Crystal & Symmetry & Functional & Distance to the next valence band [eV] \\
\hline
rhombohedral CaAg$_{2}$MgCl$_{6}$ & R3 & DFT (r2SCAN) & 0.00 \\
triclinic C$_{22}$H$_{22}$O$_{4}$ & P$\bar{1}$ & r2SCAN+rVV10 & 0.06 \\
Sr2LaInSe5 & Cmc21 & r2SCAN+rVV10 & 0.00 \\
monoclinic C$_{4}$H$_{12}$N$_{6}$NiS$_{2}$ & P2$_{1}$/c & r2SCAN+rVV10 & 0.00 \\
Ca6Te5Se & C2/m & r2SCAN+rVV10 & 0.00 \\
In3SBr7 & P3m1 & r2SCAN+rVV10 & 0.00 \\
triclinic TlC$_{3}$H$_{2}$S & P$\bar{1}$ & DFT (r2SCAN) & 0.02 \\
trigonal Ra$_{2}$CaTe$_{3}$ & P$\bar{3}$m1 & r2SCAN+rVV10 & 0.04 \\
orthorhombic SrAgAsO$_{4}$ & Imma & DFT (r2SCAN) & 0.52 \\
orthorhombic CHKN$_{2}$ & P2$_{1}$2$_{1}$2$_{1}$ & r2SCAN+rVV10 & 0.00 \\
ZnAlON & Pmc21 & DFT (r2SCAN) & 0.17 \\
rhombohedral HfH$_{2}$S & R3m & DFT (r2SCAN) & 2.29 \\
rhombohedral ThNF & R$\bar{3}$m & DFT (r2SCAN) & 1.32 \\
monoclinic C$_{18}$H$_{8}$Ag$_{3}$N$_{3}$O$_{3}$ & C2/c & r2SCAN+rVV10 & 0.13 \\
orthorhombic RbSCN & Pnma & r2SCAN+rVV10 & 0.00 \\
Ba3In2MoO9 & Immm & DFT (r2SCAN) & 0.23 \\
titanite (CaTiSiO$_{5}$) & C2/c & DFT (r2SCAN) & 0.02 \\
trigonal KCaDyCl$_{6}$ & P$\bar{3}$1c & r2SCAN+rVV10 & 0.00 \\
orthorhombic Na$_{3}$BaAs$_{2}$ & Immm & r2SCAN+rVV10 & 0.00 \\
tetragonal Cu$_{6}$NbVSe$_{8}$ & P$\bar{4}$2m & DFT (r2SCAN) & 0.00 \\
tetragonal LiTlCl$_{4}$ & P$\bar{4}$2c & r2SCAN+rVV10 & 0.00 \\
tetragonal CuSbOS & P4/nmm & DFT (r2SCAN) & 0.69 \\
trigonal Cs$_{2}$NaGaCl$_{6}$ & P$\bar{3}$m1 & r2SCAN+rVV10 & 0.01 \\
triclinic C$_{16}$H$_{24}$O$_{6}$ & P$\bar{1}$ & r2SCAN+rVV10 & 0.29 \\
monoclinic Li$_{3}$Tm$_{2}$ScSe$_{6}$ & C2/m & DFT (r2SCAN) & 0.00 \\
C-type GaP$_{3}$O$_{9}$ & - & DFT (r2SCAN) & 0.00 \\
tetragonal ordered Sr$_{0.8}$Ca$_{0.2}$O & I4/m & DFT (r2SCAN) & 0.00 \\
pyrite-type ZnSe$_{2}$ & Pa$\bar{3}$ & DFT (r2SCAN) & 0.00 \\
monoclinic AcWO$_{4}$F & C2/m & DFT (r2SCAN) & 0.09 \\
monoclinic BaSrSn$_{2}$Se$_{4}$ & P2/m & r2SCAN+rVV10 & 0.37 \\
C20H30Br2Th & Fmm2 & r2SCAN+rVV10 & 0.09 \\
monoclinic NaLaCl$_{4}$ & C2/c & r2SCAN+rVV10 & 0.01 \\